DFT results

At the DD-PBE0 on HSE06 geometries level, the Cu-N pair (Cu_i–N_O) in alpha-quartz SiO2 (P3221) (charge -1, spin 1/2, about C1 symmetry, nucleus: O with 2 Si at 1.60 to 1.74 Å and 1 Cu at 2.36 Å, 2.36 Å from the atom with the most spin) (remark: this charge is never the stable one) shows an isotropic ¹⁷O hyperfine coupling a of -169 MHz, an axial ¹⁷O hyperfine coupling b (A∥ = a + 2b) of -26.2 MHz, a quadrupole coupling eQVzz/h of ¹⁷O of -4.48 MHz and a net spin on the atom (in its Voronoi cell) of 0.165 electrons. According to DD-PBE0 on HSE06 geometries, a Co-for-Hf substitution (Co_Hf) in baddeleyite-type HfO2 (charge +2, spin 3/2, about C1 symmetry, nucleus: O with 1 Co at 1.93 Å and 3 Hf at 2.22 to 2.67 Å, 1.93 Å from the atom with the most spin) (remark: a lower, rearranged state exists; the ground state is unsure) has an isotropic ¹⁷O hyperfine coupling a of -7.86 MHz, an axial ¹⁷O hyperfine coupling b (A∥ = a + 2b) of -7.53 MHz, a quadrupole coupling eQVzz/h of ¹⁷O of -4.55 MHz and a net spin on the atom (in its Voronoi cell) of 0.134 electrons.